We ran r2SCAN+rVV10 on R3m InSe(0001) on Fm-3m MgO(100) and found that its ideal work of separation (W_sep) is 0.29 J m-2, its shortest interfacial contact distance is 3.21 angstrom and its interface dipole (ID) is 0.29 eV. When orthorhombic LaCrO3(110) on monoclinic Nb2O5(100) is calculated with r2SCAN+rVV10 with HSE06 band edges, the valence band offset Ev(LaCrO3) − Ev(Nb2O5) is 0.86 eV and the conduction band offset Ec(LaCrO3) − Ec(Nb2O5) is 1.16 eV. We ran r2SCAN+rVV10 on the cubic Mo3Ge(110)/chalcopyrite AgAlTe2(110) interface (remark: this method failed a lab check: work of separation) and found that its ideal work of separation (W_sep) is 2.64 J m-2. We ran HSE06 on substitutional Zn on Ge or Si sites at the Ge/Si(111) interface (1.95×10¹⁴ cm⁻²) and found that its relative energy E_rel on an interior Si lattice site (main interface site taken as zero) is 0.91 eV, its substitutional impurity energy in the first atomic plane of germanium, referenced to the principal interfacial site is 0.10 eV, its energy difference ΔE (substitutional site in the 2nd Ge atomic plane minus main interfacial site) is 0.00 eV and its relative energy E_rel on an interior Ge lattice site (main interface site taken as zero) is -0.10 eV. We ran r2SCAN+rVV10 on the hexagonal MnBi(10-10)/monoclinic As2Se3(010) interface and found that its shortest interfacial contact distance is 2.38 angstrom and its interface dipole (ID) is -0.63 eV. When the α2-Ti3Al(10-10)/cubic GaN(100) interface is calculated with r2SCAN+rVV10 (remark: this method failed a lab check: work of separation), the ideal work of separation (W_sep) is 5.63 J m-2. When PtTeS on WTeSe is calculated with HSE06 with r2SCAN's spin-orbit shift (remark: unreliable, as it has next to no gap), the calculated energy gap of WTeSe is 1.493 eV and the calculated energy gap of PtTeS is 1.230 eV. We ran r2SCAN+rVV10 with HSE06 band edges on a film of cubic YMg(110) on orthorhombic P(010) (remark: this method failed a lab check: a barrier's change between two metals on one substrate) and found that its n-type barrier height is 0.24 eV and its p-type barrier height is 0.15 eV. We ran r2SCAN with HSE06 band edges on TaB on Si(001) (remark: this method failed its lab check) and found that its n-type barrier height is 0.52 eV and its p-type barrier height is 0.60 eV. When R-3m KNdTe2(10-11) on P63mc CdSe(10-10) is calculated with r2SCAN+rVV10 with HSE06 band edges (remark: 4f levels left out), the valence band offset Ev(KNdTe2) − Ev(CdSe) is 0.65 eV and the conduction band offset Ec(KNdTe2) − Ec(CdSe) is 0.78 eV. We ran r2SCAN+rVV10 on F-43m GaSb(110) on F-43m ZnS(110) and found that its ideal work of separation (W_sep) is 0.38 J m-2, its shortest interfacial contact distance is 2.40 angstrom and its interface dipole (ID) is -0.36 eV. When a-ZrO2 with a largely disordered PbSr overlayer, interfacial oxygen 7 nm⁻² is calculated with r2SCAN with HSE06 band edges (remark: a learned potential made the glass; doubtful), the p-type barrier height is 3.651 eV. When the ZnS0.4375Se0.5625/GaAs heterojunction, coherently strained to (110)-oriented GaAs is calculated with HSE06 with spin–orbit coupling (remark: this method failed a lab check: barrier for electrons), the conduction band offset Ec(GaAs) − Ec(ZnS0.4375Se0.5625) is -0.005 eV. When P21/c TaON(100) on R-3 ZnPtF6(01-12) is calculated with r2SCAN+rVV10, the ideal work of separation (W_sep) is 1.15 J m-2, the shortest interfacial contact distance is 2.01 angstrom and the interface dipole (ID) is -1.09 eV. We ran r2SCAN on interfacial germanium impurity on silicon lattice sites, Er3Si5(0001) on Si(111) (1.3×10¹⁴ cm⁻²) (remark: an idealized interface; this method failed its lab check) and found that its site energy when replacing silicon in the second atomic layer of Er3Si5, with the main interface site taken as zero is 0.02 eV and its substitutional impurity energy on the silicon site in the bulk region of Er3Si5, referenced to the principal interface site is 0.01 eV. We ran a dielectric-dependent hybrid with spin–orbit coupling on the La0.5Bi0.5ScO3/K0.5Na0.5NbO3 heterojunction, coherently strained to (001)-oriented KTaO3 and found that its valence band offset Ev(La0.5Bi0.5ScO3) − Ev(K0.5Na0.5NbO3) is 0.803 eV, its calculated energy gap of La0.5Bi0.5ScO3 is 3.815 eV and its calculated energy gap of K0.5Na0.5NbO3 is 2.963 eV. We ran r2SCAN+rVV10 with HSE06 band edges on orthorhombic GeS(100) on orthorhombic LiC(011) and found that its valence band offset Ev(GeS) − Ev(LiC) is 1.99 eV and its conduction band offset Ec(GeS) − Ec(LiC) is -0.96 eV. We ran r2SCAN on C in place of Ge or Si at the interface of Ge on Si(111) (0.65×10¹⁴ per cm²) and found that its interface segregation energy E_seg with respect to bulk Si is -0.05 eV and its interface segregation energy E_seg with respect to bulk Ge is -0.20 eV. We ran r2SCAN+rVV10 with HSE06 band edges on a film of cubic VN(100) on cubic InSb(100) (remark: this method failed a lab check: a barrier's change between two metals on one substrate) and found that its n-type barrier height is -0.17 eV and its p-type barrier height is 0.26 eV. When monoclinic Y2SiO5(11-1) on hexagonal LaBr3(10-10) is calculated with r2SCAN+rVV10 with HSE06 band edges, the valence band offset Ev(Y2SiO5) − Ev(LaBr3) is -0.57 eV and the conduction band offset Ec(Y2SiO5) − Ec(LaBr3) is 1.59 eV. We ran r2SCAN+rVV10 on the CrB-type TaB(111)/trigonal Te(10-10) interface and found that its shortest interfacial contact distance is 2.26 angstrom and its interface dipole (ID) is -0.21 eV. When the β-Al1.5Ga0.5O3/β-Al0.5Ga1.5O3 heterojunction, coherently strained to (010)-oriented β-Al0.5Ga1.5O3 is calculated with a dielectric-dependent hybrid with spin–orbit coupling, the conduction band offset Ec(β-Al0.5Ga1.5O3) − Ec(β-Al1.5Ga0.5O3) is -1.010 eV, the calculated energy gap of β-Al1.5Ga0.5O3 is 6.785 eV and the calculated energy gap of β-Al0.5Ga1.5O3 is 5.583 eV. When iridium substitution for nickel at the NiSi(001)/Si(001) interface (1.12×10¹⁴ cm⁻²) is calculated with HSE06 (remark: the contact is strongly strained; an idealized interface; the same calculation in r2SCAN failed its lab check), the energy relative to the main interface site (Ni site, third atomic layer of NiSi) is 0.05 eV, the site energy w.r.t. the main interface site (substituting for Ni, 4th NiSi atomic layer) is 0.00 eV and the substitutional impurity energy on the nickel site in the bulk region of NiSi, referenced to the principal interface site is 0.07 eV. We ran r2SCAN+rVV10 with HSE06 band edges on orthorhombic GeS(100) on tetragonal MnO2(101) and found that its valence band offset Ev(GeS) − Ev(MnO2) is 1.41 eV and its conduction band offset Ec(GeS) − Ec(MnO2) is 1.32 eV.